First-principles data

* Ge(110)-H surface (one H on each top Ge atom) at an adsorbed HCl coverage of 2.9 per nm², in-plane supercell area: 1.36 nm2: r²SCAN+rVV10 (remark: a rebuilt layer, which a real surface needn't reach) mean Bader charge (added Cl bonded to 1 Ge) -0.57 e, mean Cl-Ge bond length (added Cl bonded to 1 Ge) 2.189 Å
* H-terminated 4H-SiC(000-1) (one H per top C atom) after adsorption of 24.4 O per nm², in-plane supercell area: 0.98 nm2: r²SCAN+rVV10 (remark: a rebuilt layer, which a real surface needn't reach; on the hexagonally stacked one of this polytype's two terraces) mean Bader charge (added O bonded to 2 Si, with at least one of those over 0.6 Å above it) -1.68 e, mean O-Si bond length (added O bonded to 2 Si, with at least one of those over 0.6 Å above it) 1.649 Å